Calculated properties

When RbAg2PS4 (space group I-42m) is calculated with r²SCAN, the formation enthalpy is -0.59 eV/atom.